Calculations on ScInN2 [Cm, #8] with RPBE yield a calculated bandgap energy of 1.29 eV.
With PBE, we obtain for Si2GeO6 [C222, #21] (+0.8% uniaxial strain along [100]) a calculated bandgap energy of 4.46 eV.
With PBE, we obtain for 18R-ZnS [R3m] (+1.5% biaxial strain in the (0001) plane, other dimensions held) a calculated bandgap energy of 1.88 eV. Experiment gives unstrained ZnS (sphalerite, F-43m) a band gap of 3.6 eV.
With PBE+D3(BJ), we obtain for Ag5CuSn6 [P-3m1, #164] (-1% biaxial strain in the (0001) plane) a calculated bandgap energy of 0.00 eV.
With PBE+D3(BJ), we obtain for Cs2NaInI6 [P4/mmm] (at 1 GPa) a calculated bandgap energy of 0.00 eV.
With r2SCAN, we obtain for Mg2Cd2Se3Te [P3m1] a calculated bandgap energy of 1.49 eV.
Calculations on SnCdGe2N4 [Cm, #8] with HSE06@PBE yield a calculated bandgap energy of 0.89 eV.
With GLLB-SC, we obtain for K6ZnTe4 [P63mc] (+2% biaxial strain in the (0001) plane) a calculated bandgap energy of 3.61 eV.